First-principles data

RbLuMo2O8 [P-3m1] / HSE06 hybrid DFT / calculated Eg (direct): 5.58 eV / calculated band gap with SOC: 5.53 eV / calculated Eg^dir (with SOC): 5.55 eV
Bi2MoO4(TeO3)2 [C2/c] / HSE06 hybrid DFT / calculated Eg (direct): 3.50 eV / calculated band gap with SOC: 3.23 eV / calculated Eg^dir (with SOC): 3.32 eV